First-principles data

Q: What does DFT (PBEsol) give for antipolar HfO2 (Pbca) with Y at 12.5% of cation sites and 3.12% of O sites left vacant for charge compensation, dopants filling neighbouring cation planes sequentially, planes normal to c of the polar phase (fully relaxed Hf28Y4O62 supercell) (remark: not checked against measurements; a more distorted form of the stress-free polar phase is lower)?
A: The total energy difference with respect to the polar Pca2_1 polymorph is -19.3 meV per formula unit.

Q: What does r2SCAN ΔSCF on r2SCAN+rVV10 geometries give for a Si atom (bonded to 4 W of the surface) of reacted SiH2 (split into Si (on W) and 2 × H (on W)) on clean (110) surface of tungsten (areal coverage of 0.88 per square nanometer) (remark: its lab check passed, but had no case like this; other products may be lower)?
A: The BE(Si 2p3/2) relative to the Fermi edge with single-line experimental calibration is 98.11 eV.

Task: estimate the HSE06 on r2SCAN geometries result for an O atom (bonded to 1 In, 1 Ga and 2 Zn; 3.43 Å from the defect) at interstitial H (charge -1; as a hydroxyl; nearest metals Zn at 2.5 Å, Zn at 2.5 Å, Zn at 2.7 Å, Ga at 2.8 Å and In at 3.1 Å) in amorphous mixed oxide of indium, gallium and zinc in the atomic proportions 1:1:2 (remark: such values missed their lab check; a learned potential made the glass; it may ionize in a larger cell; metals trap two of the electrons, and in HSE06 such forms are almost never as stable as charge +1; includes a lasting rearrangement of the glass).
Answer: C_Q (e²qQ/h) of ¹⁷O 2.92 MHz

Q: What does r2SCAN+rVV10 give for the band of the antisymmetric C-H stretch of CH3 bonded to Si (4 modes per cell) at the reacting site after the step O-H* + SiMe3(OMe) → O-SiMe2(OMe)* + CH4 on Q³ α-cristobalite SiO2(101) surface (4.9 SiOH nm⁻²) (1.6 nm² per periodic cell) (remark: such values missed their lab check in r2SCAN+rVV10; the product may have lower forms)?
A: The intensity-weighted centroid of the harmonic frequencies is 3102 1/cm, the 0→1 transition wavenumber (Morse oscillator estimate) is 2976 1/cm and the ν̃_harm with H replaced by ²H is 2295 1/cm.

Q: What does r2SCAN on HSE06 geometries give for iridium on the titanium site in rutile titanium dioxide (charge 0, spin 1/2, about C2h symmetry, nucleus: Ti with 6 O at 1.92 to 1.99 Å, 3.59 Å from the atom with the most spin, mean of 4 alike)?
A: The net unpaired spin inside the atomic Voronoi polyhedron is 0.006 electrons.

Q: What does LAK ΔSCF on r2SCAN geometries give for an O atom (bonded to 2 Si at 1.57 to 1.59 Å with an angle of 154°; 2.5 Å from the defect's centre; 3.4 Å into the amorphous SiO2 from the electrode's outer plane) at interstitial O (1.8 Å into the amorphous SiO2 from the electrode's outer plane) in a stack of amorphous SiO2 sandwiched between TiN(001) electrodes with 1.7 additional O atoms/nm² (remark: atoms' shifts narrowly missed their lab check; one small model of the interface; the oxide's binding energies are probably too high)?
A: The O 1s XPS peak position in binding energy (E_F = 0, calibrated to one measured peak) is 532.50 eV.

Q: What does hybrid DFT (HSE06) give for the complex formed by hafnium on the aluminum site and an aluminum vacancy in α-alumina (charge +2, spin 2, about C1 symmetry, nucleus: O with 3 Al at 1.90 to 2.05 Å, 2.84 Å from the atom with the most spin) (remark: the ground state is unsure)?
A: The isotropic hyperfine parameter a for ¹⁷O is -13.6 MHz, the anisotropic ¹⁷O hyperfine coupling constant b (A∥ = a + 2b) is -30.6 MHz, the ¹⁷O quadrupolar coupling constant C_Q is -12.9 MHz, the asymmetry parameter η is 0.15, the net unpaired spin inside the atomic Voronoi polyhedron is 0.808 electrons and the PAW-sphere s spin population of the atom is 0.013 electrons.

Task: estimate the r2SCAN ΔSCF result for a Ga atom (neighbours O at 1.80, 1.83 and 1.86 Å; H at 1.59 Å; nearest metal Ga at 3.03 Å; 1.59 Å from the defect) at an O vacancy holding two H (charge 0; as two H on metals; the missing O was bonded to 2 Ga and 1 Zn; nearest metals Ga at 1.6 Å, Ga at 2.1 Å, Zn at 2.1 Å, Ga at 3.2 Å and In at 3.5 Å) in amorphous mixed oxide of indium, gallium and zinc in the atomic proportions 10:1:1 (remark: not checked against measurements; a learned potential made the glass; includes a lasting rearrangement of the glass).
Answer: ΔE_B(Ga 2p) with respect to the pristine-film Ga average -0.17 eV

Task: estimate the ωB97X-D3(BJ) result for the exit-channel complex of the gas-phase InCl3 + SiH2I2 → InCl2I + SiH2ClI ligand exchange (2S+1 = 1).
Answer: silicon–chlorine distance for the bond that the reaction forms 2.02 Å and Mayer bond order of the Si–Cl bond formed in the reaction 1.24

Q: What does PBEsol on r2SCAN geometries give for interstitially incorporated Zr in amorphous HfO2 (charge state 0, ground-state site in each structural model, averaged over models) (remark: not checked against measurements; a learned potential made the glass; charge or spin leaves the guest in some cells; the glass settled further in some cells; this method may prefer other sites)?
A: The E_sol (ref. bulk Zr) is 0.78 eV and the incorporation energy relative to an isolated Zr atom is -6.00 eV.

Task: estimate the B3LYP-D4/C-PCM result for the aqueous cleavage of the Si-N bond of Si(OH)3-N(CH3)SiH3 (a cluster model of SiCN) by HF2⁻ (3 further explicit waters, etchant at 1 mol/L, associative path) (remark: this method missed its lab check; ωB97M-V's Si-N barriers are far below those from measured etch rates).
Answer: Gibbs energy change at 25 °C on going from the structure at the foot of the ωB97M-V barrier to the one at its top 52.7 kJ mol⁻¹

Q: What does optB88-vdW on rev-vdW-DF2 geometries give for an ordered monolayer of the carboxylic acid C9H18O2 (R-COOH → RCOO* + ½ H2, R = octyl) on clean tetragonal W2N(001) with the β-Mo2N structure (surface density 5.46 molecules per nm², 1 in each cell) (remark: not checked against measurements; noisy by about 0.05 eV)?
A: The Φ_bare is 4.23 eV.